Calculated properties

compound, case, method, remark, result
amorphous InGaZnO4 with a surface OH concentration of 6.9 per nm², "reaction O-H* + O-WF5* → (O)2WF4* + HF (later ligand exchange; following O-H* + WF6 → O-WF5* + HF; the grafted W is bonded to one O and one OH of the surface), 1.16 nm² surface cell", rev-vdW-DF2//r²SCAN+rVV10, r2SCAN+rVV10 missed its lab check on barriers; one patch of a glass that a learned potential made, activation barrier 0.81 eV; reverse barrier (from the adsorbed products) 0.81 eV
amorphous SiO2 (4.1 OH/nm²), "etch step (*O)2SiF2 + HCl(g) + H2O(g) → (*O)SiClF2 + *OH + H2O(g) (HCl breaking the Si-O back bond, with H2O as the proton's relay; once the site has reacted with 1 HF), site with one Si atom initially bonded to two F (1.57, 1.58 Å) and two O (1.59, 1.61 Å), 1.45 nm² surface cell", r²SCAN+rVV10, "not checked against measurements; one patch of a glass that a learned potential made; one site of one small amorphous model; the surface is metastable, as it has a lower form", "co-adsorption energy of both molecules before reaction (negative if bound) -1.24 eV; reaction energy (from the separated reactants to the separated products) -0.03 eV; reaction energy (from the separated reactants to the separated products, at the best site found) -0.13 eV; reaction energy (from the separated reactants to the adsorbed products, before desorption) -0.54 eV; desorption energy of the gaseous product 0.51 eV"